Simulation summary

At the HSE06 hybrid DFT level, Cd₃Mg₂STe₄ (Cm) shows a bulk modulus K of 41 GPa.
According to rVV10, WMo₃S₇Se (P3m1) has a bulk modulus K of 57 GPa.
At the DFT-LDA level, CaGeSe2 (Fd-3m) shows a bulk modulus K of 63 GPa.
According to r2SCAN meta-GGA, MnAu₃ (I4/mmm) (remark: not the ground state) has a bulk modulus K of 139 GPa.